r2SCAN+D3(BJ)-ATM run on copper(III) fluoride [P6322, No. 182], neutral interstitial O (O_{i}), calculated in a cell of 24 atoms (remark: doubtful) finished: calculated widest gap in the density of states around E_F = 0.783 eV, calculated gap between the highest occupied and lowest unoccupied levels = 0.783 eV